DFT results

Crystal  Space group  System  Functional  Remark  Complex binding energy for Fermi level in the middle of the gap (positive if bound) [eV]  Complex binding energy for Fermi level at the conduction band minimum (positive if bound) [eV]  Complex binding energy for neutral defects (positive if bound) [eV]
wurtzite ZnO  P63mc  Cu on Zn's site next to S on O's site  DFT-HSE06  Cu_Zn–S_O can rearrange into a lower defect  0.23  0.23  0.23